Compound & Functional & Remark & Result \\
\hline
Te$_{40}$Se$_{37}$Ge$_{23}$ glass & r2SCAN+rVV10 & a learned potential made the glass & isochoric specific heat capacity from harmonic phonons at 100 K 0.190 J g⁻¹ K⁻¹; isochoric specific heat capacity from harmonic phonons at 150 K 0.220 J g⁻¹ K⁻¹; isochoric specific heat capacity from harmonic phonons at 200 K 0.234 J g⁻¹ K⁻¹; isochoric specific heat capacity from harmonic phonons at 250 K 0.242 J g⁻¹ K⁻¹; isochoric specific heat capacity from harmonic phonons at 300 K 0.246 J g⁻¹ K⁻¹; isochoric specific heat capacity from harmonic phonons at 400 K 0.251 J g⁻¹ K⁻¹ \\
amorphous W50B38Nb12 & r2SCAN & a learned potential made the glass & isochoric specific heat capacity from harmonic phonons at 500 K 0.213 J g⁻¹ K⁻¹; isochoric specific heat capacity from harmonic phonons at 600 K 0.219 J g⁻¹ K⁻¹ \\
S$_{79}$Sb$_{21}$ glass & r2SCAN+rVV10 & a learned potential made the glass & isochoric specific heat capacity from harmonic phonons at 100 K 0.281 J g⁻¹ K⁻¹; isochoric specific heat capacity from harmonic phonons at 150 K 0.354 J g⁻¹ K⁻¹; isochoric specific heat capacity from harmonic phonons at 200 K 0.397 J g⁻¹ K⁻¹; isochoric specific heat capacity from harmonic phonons at 250 K 0.424 J g⁻¹ K⁻¹; isochoric specific heat capacity from harmonic phonons at 300 K 0.442 J g⁻¹ K⁻¹; isochoric specific heat capacity from harmonic phonons at 400 K 0.461 J g⁻¹ K⁻¹ \\
Se$_{41}$Ge$_{32}$Sb$_{27}$ glass & r2SCAN+rVV10 & a learned potential made the glass & isochoric specific heat capacity from harmonic phonons at 500 K 0.277 J g⁻¹ K⁻¹; isochoric specific heat capacity from harmonic phonons at 600 K 0.279 J g⁻¹ K⁻¹ \\
amorphous Sb31Ge7S50Se12 & r2SCAN+rVV10 & a learned potential made the glass & isochoric specific heat capacity from harmonic phonons at 100 K 0.226 J g⁻¹ K⁻¹; isochoric specific heat capacity from harmonic phonons at 150 K 0.280 J g⁻¹ K⁻¹; isochoric specific heat capacity from harmonic phonons at 200 K 0.310 J g⁻¹ K⁻¹; isochoric specific heat capacity from harmonic phonons at 250 K 0.327 J g⁻¹ K⁻¹; isochoric specific heat capacity from harmonic phonons at 300 K 0.337 J g⁻¹ K⁻¹; isochoric specific heat capacity from harmonic phonons at 400 K 0.349 J g⁻¹ K⁻¹ \\
amorphous Zn35In26Si26Hf13 oxide & r2SCAN+rVV10 & a learned potential made the glass & isochoric specific heat capacity from harmonic phonons at 100 K 0.188 J g⁻¹ K⁻¹; isochoric specific heat capacity from harmonic phonons at 150 K 0.273 J g⁻¹ K⁻¹; isochoric specific heat capacity from harmonic phonons at 200 K 0.338 J g⁻¹ K⁻¹; isochoric specific heat capacity from harmonic phonons at 250 K 0.388 J g⁻¹ K⁻¹; isochoric specific heat capacity from harmonic phonons at 300 K 0.426 J g⁻¹ K⁻¹; isochoric specific heat capacity from harmonic phonons at 400 K 0.478 J g⁻¹ K⁻¹ \\
Fe$_{54}$Co$_{34}$Ta$_{12}$ glass & r2SCAN & a learned potential made the glass & isochoric specific heat capacity from harmonic phonons at 100 K 0.197 J g⁻¹ K⁻¹; isochoric specific heat capacity from harmonic phonons at 150 K 0.261 J g⁻¹ K⁻¹; isochoric specific heat capacity from harmonic phonons at 200 K 0.293 J g⁻¹ K⁻¹; isochoric specific heat capacity from harmonic phonons at 250 K 0.311 J g⁻¹ K⁻¹; isochoric specific heat capacity from harmonic phonons at 300 K 0.321 J g⁻¹ K⁻¹; isochoric specific heat capacity from harmonic phonons at 400 K 0.332 J g⁻¹ K⁻¹ \\
Ta$_{2}$O$_{5}$-HfO$_{2}$-Al$_{2}$O$_{3}$-ZrO$_{2}$ glass (molar ratio 27.8:38.9:11.1:22.2) & r2SCAN+rVV10 & a learned potential made the glass & isochoric specific heat capacity from harmonic phonons at 500 K 0.389 J g⁻¹ K⁻¹; isochoric specific heat capacity from harmonic phonons at 600 K 0.404 J g⁻¹ K⁻¹ \\
Ta$_{2}$O$_{5}$-La$_{2}$O$_{3}$ glass (molar ratio 73:27) & r2SCAN+rVV10 & a learned potential made the glass & isochoric specific heat capacity from harmonic phonons at 100 K 0.137 J g⁻¹ K⁻¹; isochoric specific heat capacity from harmonic phonons at 150 K 0.195 J g⁻¹ K⁻¹; isochoric specific heat capacity from harmonic phonons at 200 K 0.239 J g⁻¹ K⁻¹; isochoric specific heat capacity from harmonic phonons at 250 K 0.272 J g⁻¹ K⁻¹; isochoric specific heat capacity from harmonic phonons at 300 K 0.297 J g⁻¹ K⁻¹; isochoric specific heat capacity from harmonic phonons at 400 K 0.330 J g⁻¹ K⁻¹ \\
As$_{50}$Se$_{33}$Ga$_{17}$ glass & r2SCAN+rVV10 & a learned potential made the glass & isochoric specific heat capacity from harmonic phonons at 100 K 0.221 J g⁻¹ K⁻¹; isochoric specific heat capacity from harmonic phonons at 150 K 0.270 J g⁻¹ K⁻¹; isochoric specific heat capacity from harmonic phonons at 200 K 0.294 J g⁻¹ K⁻¹; isochoric specific heat capacity from harmonic phonons at 250 K 0.306 J g⁻¹ K⁻¹; isochoric specific heat capacity from harmonic phonons at 300 K 0.313 J g⁻¹ K⁻¹; isochoric specific heat capacity from harmonic phonons at 400 K 0.321 J g⁻¹ K⁻¹ \\
amorphous Si80Ca20 oxide & r2SCAN+rVV10 & a learned potential made the glass & isochoric specific heat capacity from harmonic phonons at 100 K 0.277 J g⁻¹ K⁻¹; isochoric specific heat capacity from harmonic phonons at 150 K 0.426 J g⁻¹ K⁻¹; isochoric specific heat capacity from harmonic phonons at 200 K 0.548 J g⁻¹ K⁻¹; isochoric specific heat capacity from harmonic phonons at 250 K 0.649 J g⁻¹ K⁻¹; isochoric specific heat capacity from harmonic phonons at 300 K 0.732 J g⁻¹ K⁻¹; isochoric specific heat capacity from harmonic phonons at 400 K 0.858 J g⁻¹ K⁻¹ \\
Zr$_{50}$Ti$_{31}$Al$_{19}$ glass & r2SCAN & a learned potential made the glass & isochoric specific heat capacity from harmonic phonons at 500 K 0.371 J g⁻¹ K⁻¹; isochoric specific heat capacity from harmonic phonons at 600 K 0.374 J g⁻¹ K⁻¹ \\
B$_{0.51}$N$_{0.41}$H$_{0.08}$ glass (density 2.849 g/cm³) & r2SCAN+rVV10 & a learned potential made the glass & isochoric specific heat capacity from harmonic phonons at 500 K 1.40 J g⁻¹ K⁻¹; isochoric specific heat capacity from harmonic phonons at 600 K 1.57 J g⁻¹ K⁻¹ \\
In$_{0.68}$Ga$_{0.32}$O$_{1.5}$ glass & r2SCAN+rVV10 & a learned potential made the glass & isochoric specific heat capacity from harmonic phonons at 500 K 0.453 J g⁻¹ K⁻¹; isochoric specific heat capacity from harmonic phonons at 600 K 0.467 J g⁻¹ K⁻¹ \\
Te$_{37}$As$_{32}$Ge$_{31}$ glass & r2SCAN+rVV10 & a learned potential made the glass & isochoric specific heat capacity from harmonic phonons at 500 K 0.262 J g⁻¹ K⁻¹; isochoric specific heat capacity from harmonic phonons at 600 K 0.263 J g⁻¹ K⁻¹ \\
Se$_{53}$Sb$_{20}$Te$_{17}$As$_{10}$ glass & r2SCAN+rVV10 & a learned potential made the glass & isochoric specific heat capacity from harmonic phonons at 500 K 0.258 J g⁻¹ K⁻¹; isochoric specific heat capacity from harmonic phonons at 600 K 0.259 J g⁻¹ K⁻¹ \\
TiO$_{2}$-La$_{2}$O$_{3}$-HfO$_{2}$ glass (molar ratio 45.1:22:32.9) & r2SCAN+rVV10 & a learned potential made the glass & isochoric specific heat capacity from harmonic phonons at 500 K 0.436 J g⁻¹ K⁻¹; isochoric specific heat capacity from harmonic phonons at 600 K 0.450 J g⁻¹ K⁻¹ \\
HfO$_{2}$-ZrO$_{2}$-SiO$_{2}$ glass (31 mol% ZrO$_{2}$ and 19 mol% SiO$_{2}$, balance HfO$_{2}$) & r2SCAN+rVV10 & a learned potential made the glass & isochoric specific heat capacity from harmonic phonons at 500 K 0.422 J g⁻¹ K⁻¹; isochoric specific heat capacity from harmonic phonons at 600 K 0.438 J g⁻¹ K⁻¹ \\
Si$_{0.76}$Ba$_{0.14}$Al$_{0.1}$O$_{1.41}$N$_{0.27}$ glass & r2SCAN+rVV10 & a learned potential made the glass & isochoric specific heat capacity from harmonic phonons at 100 K 0.223 J g⁻¹ K⁻¹; isochoric specific heat capacity from harmonic phonons at 150 K 0.340 J g⁻¹ K⁻¹; isochoric specific heat capacity from harmonic phonons at 200 K 0.440 J g⁻¹ K⁻¹; isochoric specific heat capacity from harmonic phonons at 250 K 0.523 J g⁻¹ K⁻¹; isochoric specific heat capacity from harmonic phonons at 300 K 0.594 J g⁻¹ K⁻¹; isochoric specific heat capacity from harmonic phonons at 400 K 0.699 J g⁻¹ K⁻¹ \\
Se$_{50}$Te$_{34}$Ge$_{16}$ glass & r2SCAN+rVV10 & a learned potential made the glass & isochoric specific heat capacity from harmonic phonons at 100 K 0.196 J g⁻¹ K⁻¹; isochoric specific heat capacity from harmonic phonons at 150 K 0.226 J g⁻¹ K⁻¹; isochoric specific heat capacity from harmonic phonons at 200 K 0.241 J g⁻¹ K⁻¹; isochoric specific heat capacity from harmonic phonons at 250 K 0.248 J g⁻¹ K⁻¹; isochoric specific heat capacity from harmonic phonons at 300 K 0.253 J g⁻¹ K⁻¹; isochoric specific heat capacity from harmonic phonons at 400 K 0.258 J g⁻¹ K⁻¹ \\
Se$_{39}$Te$_{38}$Sb$_{23}$ glass & r2SCAN+rVV10 & a learned potential made the glass & isochoric specific heat capacity from harmonic phonons at 100 K 0.188 J g⁻¹ K⁻¹; isochoric specific heat capacity from harmonic phonons at 150 K 0.210 J g⁻¹ K⁻¹; isochoric specific heat capacity from harmonic phonons at 200 K 0.219 J g⁻¹ K⁻¹; isochoric specific heat capacity from harmonic phonons at 250 K 0.223 J g⁻¹ K⁻¹; isochoric specific heat capacity from harmonic phonons at 300 K 0.226 J g⁻¹ K⁻¹; isochoric specific heat capacity from harmonic phonons at 400 K 0.229 J g⁻¹ K⁻¹ \\
amorphous Hf72Al28 oxide & r2SCAN+rVV10 & a learned potential made the glass & isochoric specific heat capacity from harmonic phonons at 500 K 0.378 J g⁻¹ K⁻¹; isochoric specific heat capacity from harmonic phonons at 600 K 0.393 J g⁻¹ K⁻¹ \\
HfO$_{2}$-doped Ta$_{2}$O$_{5}$ glass (19.8 mol% HfO$_{2}$) & r2SCAN+rVV10 & a learned potential made the glass & isochoric specific heat capacity from harmonic phonons at 500 K 0.344 J g⁻¹ K⁻¹; isochoric specific heat capacity from harmonic phonons at 600 K 0.356 J g⁻¹ K⁻¹ \\
amorphous Si72Ca17Y11 oxynitride with 33% N & r2SCAN+rVV10 & a learned potential made the glass & isochoric specific heat capacity from harmonic phonons at 100 K 0.231 J g⁻¹ K⁻¹; isochoric specific heat capacity from harmonic phonons at 150 K 0.368 J g⁻¹ K⁻¹; isochoric specific heat capacity from harmonic phonons at 200 K 0.483 J g⁻¹ K⁻¹; isochoric specific heat capacity from harmonic phonons at 250 K 0.578 J g⁻¹ K⁻¹; isochoric specific heat capacity from harmonic phonons at 300 K 0.655 J g⁻¹ K⁻¹; isochoric specific heat capacity from harmonic phonons at 400 K 0.770 J g⁻¹ K⁻¹ \\